Simulation summary

Task: estimate the G0W0@ωB97X-D3(BJ)//ωB97X-D3(BJ) result for gaseous SH(OEt) (name: ethoxohydridosulfur) (remark: not checked against measurements).
Answer: binding energy of the occupied level numbered 10 from the HOMO, degenerate sets counted once 20.6 eV, binding energy of the occupied level numbered 11 from the HOMO, degenerate sets counted once 22.3 eV, binding energy of the occupied level numbered 12 from the HOMO, degenerate sets counted once 24.9 eV and binding energy of the occupied level numbered 13 from the HOMO, degenerate sets counted once 32.2 eV